First-principles data

When rhombohedral Sr3MgPtO6 (space group R-3c) is calculated with r2SCAN, the rms displacement at 298 K (Sr, c) is 0.076 Å, the rms displacement at 298 K (Sr, perpendicular to c) is 0.073 Å, the rms displacement at 298 K (Mg, c) is 0.069 Å, the rms displacement at 298 K (Mg, perpendicular to c) is 0.080 Å, the rms displacement at 298 K (Pt, c) is 0.051 Å and the rms displacement at 298 K (Pt, perpendicular to c) is 0.054 Å.

When monoclinic BaCu2F7 (space group C2/c) is calculated with r2SCAN, the rms displacement at 298 K (F, a) is 0.107 Å, the rms displacement at 298 K (F, b) is 0.112 Å and the rms displacement at 298 K (F, c) is 0.118 Å.

When monoclinic CuCrP2Se6 (space group C2) is calculated with r2SCAN+rVV10 (remark: At 298 K the displacement of Cu is too large for harmonic theory to hold), the rms displacement at 298 K (P, a) is 0.089 Å, the rms displacement at 298 K (P, b) is 0.093 Å, the rms displacement at 298 K (P, c) is 0.120 Å, the rms displacement at 298 K (Se, a) is 0.107 Å, the rms displacement at 298 K (Se, b) is 0.107 Å and the rms displacement at 298 K (Se, c) is 0.133 Å.

We ran r2SCAN on orthorhombic KSCN and found that its rms displacement at 298 K (K, a) is 0.186 Å, its rms displacement at 298 K (K, b) is 0.172 Å, its rms displacement at 298 K (K, c) is 0.155 Å, its rms displacement at 298 K (C, a) is 0.147 Å, its rms displacement at 298 K (C, b) is 0.146 Å and its rms displacement at 298 K (C, c) is 0.165 Å.

When monoclinic KLiYF5 (space group P2_1/c) is calculated with r2SCAN, the rms displacement at 298 K (Y, a) is 0.078 Å, the rms displacement at 298 K (Y, b) is 0.085 Å, the rms displacement at 298 K (Y, c) is 0.078 Å, the rms displacement at 298 K (F, a) is 0.108 Å, the rms displacement at 298 K (F, b) is 0.124 Å and the rms displacement at 298 K (F, c) is 0.110 Å.

When trigonal CoSb2O6 (space group P-31m) is calculated with r2SCAN+U, the rms displacement at 298 K (Co, c) is 0.081 Å, the rms displacement at 298 K (Co, perpendicular to c) is 0.074 Å, the rms displacement at 298 K (Sb, c) is 0.068 Å, the rms displacement at 298 K (Sb, perpendicular to c) is 0.054 Å, the rms displacement at 298 K (O, c) is 0.077 Å and the rms displacement at 298 K (O, perpendicular to c) is 0.073 Å.

We ran r2SCAN on rhombohedral Sr2NF (space group R-3m) and found that its rms displacement at 298 K (Sr, c) is 0.088 Å, its rms displacement at 298 K (Sr, perpendicular to c) is 0.086 Å, its rms displacement at 298 K (N, c) is 0.103 Å, its rms displacement at 298 K (N, perpendicular to c) is 0.087 Å, its rms displacement at 298 K (F, c) is 0.118 Å and its rms displacement at 298 K (F, perpendicular to c) is 0.141 Å.

We ran r2SCAN+U on Ba3CoSn2O9 (space group P-3m1) and found that its rms displacement at 298 K (Ba, c) is 0.076 Å, its rms displacement at 298 K (Ba, perpendicular to c) is 0.076 Å, its rms displacement at 298 K (Co, c) is 0.080 Å, its rms displacement at 298 K (Co, perpendicular to c) is 0.074 Å, its rms displacement at 298 K (Sn, c) is 0.052 Å and its rms displacement at 298 K (Sn, perpendicular to c) is 0.053 Å.

We ran r2SCAN on Pb3(PO4)2 (space group C2/c) and found that its rms displacement at 298 K (O, a) is 0.141 Å, its rms displacement at 298 K (O, b) is 0.127 Å and its rms displacement at 298 K (O, c) is 0.132 Å.

We ran r2SCAN+rVV10 on orthorhombic Rb2NaAlAs2 (space group Ibam) and found that its rms displacement at 298 K (Rb, a) is 0.152 Å, its rms displacement at 298 K (Rb, b) is 0.141 Å, its rms displacement at 298 K (Rb, c) is 0.147 Å, its rms displacement at 298 K (Na, a) is 0.123 Å, its rms displacement at 298 K (Na, b) is 0.150 Å and its rms displacement at 298 K (Na, c) is 0.125 Å.

When orthorhombic GaO (space group Immm) is calculated with r2SCAN, the rms displacement at 298 K (Ga, a) is 0.073 Å, the rms displacement at 298 K (Ga, b) is 0.083 Å, the rms displacement at 298 K (Ga, c) is 0.069 Å, the rms displacement at 298 K (O, a) is 0.075 Å, the rms displacement at 298 K (O, b) is 0.074 Å and the rms displacement at 298 K (O, c) is 0.086 Å.

We ran r2SCAN+rVV10 on MgS2O6F2 (space group P-3) and found that its rms displacement at 298 K (F, c) is 0.127 Å and its rms displacement at 298 K (F, perpendicular to c) is 0.164 Å.